Calculated properties

| Formula | Case | Method | Remark | Result |
|---|---|---|---|---|
| Mn substituting for Al at the coincidence interface of Al-terminated θ-CuAl2(001) with TiN(001) | one solute atom per 0.72 nm², matched at 1:4 surface cells, rotated by 0°, TiN strained by 0.3% and 0.3% | RPBE | the same calculation in r2SCAN missed its lab check; an idealized interface, with no sites tried inside the TiN | Rice-Wang change in cleavage work per impurity atom (negative when embrittling), impurity left on the TiN side of the cleaved interface 2.68 eV |
| interstitial C at the coincidence interface of B20 CoSi(001) with TiN(001) | solute coverage 1 atom per 0.77 nm², 4:9 coincidence cell, 0° rotation, TiN strained -2.4% and -2.4% | r²SCAN | this method missed its lab check; an idealized interface, with no sites tried inside the TiN; r2SCAN probably overstates its magnetism; the host has moments that may be an artifact; the interface was relaxed in a higher electronic state | Rice-Wang change in cleavage work per impurity atom (negative when embrittling), impurity left on the CoSi side of the cleaved interface 0.36 eV; solute-induced change in the work of separation per unit area, with the solute left on the CoSi fracture surface 0.08 J/m2 |
| In at the Mo(110)/bcc Ta(110) coincidence interface | Γ = 1/0.63 atoms/nm², 9:8 interface supercell, twisted by 19.5°, Ta lattice strained 1.1% and 1.1% | GGA-PBEsol | the same calculation in r2SCAN missed its lab check; an idealized interface, with no sites tried inside the Ta; an atom of the conductor has entered the other material | solute-induced change in the work of separation per solute atom in the Rice-Wang model, solute on the Mo side after fracture (negative = embrittling) -2.83 eV |
| Mg solute at the fcc Ir Σ5 (001) twist grain boundary | one segregated atom for every 0.74 nm² of boundary | r²SCAN | only its sign was checked against measurements | ΔW_sep per solute atom (Rice-Wang), as-cleaved solute site, negative for embrittlement -0.41 eV; Δ(2γ_int), solute left at its as-cleaved site -0.09 J/m2 |
| Ge at the Mo/SiO2 coincidence phase boundary, (110) plane of Mo against the O-terminated (0001) plane of α-quartz SiO2 | solute coverage 1 atom per 1.19 nm², 17:6 coincidence cell, 4.7° rotation, SiO2 strained -0.9% and -4.3% | GGA-PBEsol | the same calculation in r2SCAN missed its lab check; an idealized interface, with no sites tried inside the SiO2; the partner has distorted; the conductor would break within itself first; the fracture surfaces are metastable; the bare oxygen-rich face may have a lower form | solute-induced change in the work of separation per solute atom in the Rice-Wang model, solute on the Mo side after fracture (negative = embrittling) -2.16 eV |
| Ta at the Rh(111)/bilayer graphene coincidence interface | one solute atom per 0.81 nm², matched at 13:16 surface cells, rotated by 13.9°, graphene strained by -1.6% and -1.6% | r²SCAN+rVV10 | the same calculation in r2SCAN missed its lab check; an idealized interface, with no sites tried inside the graphene; the host has moments that may be an artifact | segregation-induced change in the ideal work of separation per solute atom left on the graphene side (Rice-Wang, negative = embrittling) 9.39 eV; ΔW_sep/A with the solute on the graphene cleavage surface 1.86 J/m2 |
| W substituting for Cu at the (112)[1-10] symmetric tilt grain boundary in θ-CuAl2 | one solute atom per 0.83 nm² | r²SCAN | not checked against measurements; the fracture surfaces are metastable | ΔW_sep per solute atom (Rice-Wang), as-cleaved solute site, negative for embrittlement 1.16 eV; Δ(2γ_int), solute left at its as-cleaved site 0.22 J/m2; free-surface segregation energy ΔE_seg^FS in CuAl2, relative to the solute on a substitutional bulk site, with the solute where cleavage leaves it (negative = segregation favored) 0.14 eV |
| chlorine at the coincidence interface joining Ru(0001) to β-Si3N4(0001) | solute coverage 1 atom per 1.58 nm², 25:3 coincidence cell, 30° rotation, Si3N4 strained 2.6% and 2.6% | RPBE | the same calculation in r2SCAN missed its lab check; an idealized interface, with no sites tried inside the Si3N4; the fracture surfaces are metastable; includes a transfer of charge that parted faces wouldn't have | Rice-Wang change in cleavage work per impurity atom (negative when embrittling), impurity left on the Si3N4 side of the cleaved interface -2.73 eV |
| Ru segregant at the N-terminated Ir(111)/TiN(111) coincidence interface | solute coverage 1 atom per 1.02 nm², 16:13 coincidence cell, 13.9° rotation, TiN strained 0.8% and 0.8% | GGA-PBEsol | the same calculation in r2SCAN missed its lab check; an idealized interface, with no sites tried inside the TiN | solute-induced change in the work of separation per solute atom in the Rice-Wang model, solute on the Ir side after fracture (negative = embrittling) -0.84 eV |
| B interstitial at the coincidence-lattice interface between tetragonal-phase MoSi2(110) and Ru(0001) | Γ = 1/1.24 atoms/nm², 7:19 interface supercell, twisted by 4.2°, Ru lattice strained 1.6% and 1.3% | RPBE | the same calculation in r2SCAN missed its lab check; an idealized interface, with no sites tried inside the Ru; the conductor would break within itself first | Rice-Wang change in cleavage work per impurity atom (negative when embrittling), impurity left on the MoSi2 side of the cleaved interface 0.18 eV |
| Mn at the Mo/TaN coincidence phase boundary, (110) plane of Mo against the N-terminated (0001) plane of WC-type TaN | solute coverage 1 atom per 1.05 nm², 15:14 coincidence cell, 0.4° rotation, TaN strained 1.4% and -0.7% | r²SCAN | this method missed its lab check; an idealized interface, with no sites tried inside the TaN; the fracture surfaces are metastable | solute-induced change in the work of separation per solute atom in the Rice-Wang model, solute on the Mo side after fracture (negative = embrittling) -0.65 eV; ΔW_sep per unit area, solute staying with the Mo slab on separation -0.10 J/m2 |
| Ti in place of Ru at the Σ = 9 (221) symmetric tilt grain boundary (tilt axis [1-10]) in CsCl-type RuAl | one segregated atom for every 0.80 nm² of boundary | GGA-PBEsol | not checked against measurements; the fracture surfaces are metastable | solute-induced change in the work of separation per solute atom in the Rice-Wang model, lowest-energy site on either fracture surface (negative = embrittling) -0.74 eV |
| Al at the coherent Ir(111)/Ru(0001) interface | Γ = 1/0.77 atoms/nm², 1:1 interface supercell, twisted by 0°, Ru lattice strained 0.5% and 0.5% | RPBE | the same calculation in r2SCAN missed its lab check; an idealized interface, with no sites tried inside the Ru; the conductor would break within itself first | solute-induced change in the work of separation per solute atom in the Rice-Wang model, solute on the Ru side after fracture (negative = embrittling) 0.87 eV |
| manganese at the coincidence-lattice interface between the (110) face of Mo and the (0001) face of Ru | Γ = 1/1.05 atoms/nm², 15:16 interface supercell, twisted by 24.7°, Ru lattice strained 3% and 0.9% | RPBE | the same calculation in r2SCAN missed its lab check; an idealized interface, with no sites tried inside the Ru | solute-induced change in the work of separation per solute atom in the Rice-Wang model, solute on the Mo side after fracture (negative = embrittling) -0.17 eV |
| Sb substituting for Si at the tetragonal WSi2(110)/N-terminated TiN(111) coincidence interface | solute coverage 1 atom per 0.71 nm², 4:9 coincidence cell, 0.2° rotation, TiN strained 1.2% and 0.4% | r²SCAN | this method missed its lab check; an idealized interface, with no sites tried inside the TiN; the fracture surfaces are metastable | Rice-Wang change in cleavage work per impurity atom (negative when embrittling), impurity left on the WSi2 side of the cleaved interface -2.04 eV; solute-induced change in the work of separation per unit area, with the solute left on the WSi2 fracture surface -0.46 J/m2 |
| Bi at the Σ9 (114)[1-10] symmetric tilt grain boundary in bcc Mo | one solute atom per 0.84 nm² | GGA-PBEsol | only its sign in r2SCAN was checked against measurements | ΔW_sep per solute atom (Rice-Wang), as-cleaved solute site, negative for embrittlement -1.95 eV |